PBEsol on r2SCAN+rVV10 geometries predicts that Ruddlesden-Popper Ca2HfO4 ((001) film at +2% biaxial strain, space group Pbca, the ideal Ruddlesden-Popper cell's axes a ≤ b) (remark: this method missed its lab check) has an optical permittivity along a of 4.06, an optical permittivity along b of 4.06 and an optical permittivity along c of 3.96.
DFT (PBEsol) gives SrTiO$_{3}$ perovskite (2 Y_Sr + 1 Sr vacancy per 8 f.u.) (lowest arrangement found, stress-free, space group Pmm2, pseudocubic axes a ≤ b ≤ c) (remark: the same calculation in PBEsol on the r2SCAN+rVV10 structure missed its lab check) an optical permittivity along a of 6.00, an optical permittivity along b of 6.02 and an optical permittivity along c of 5.13.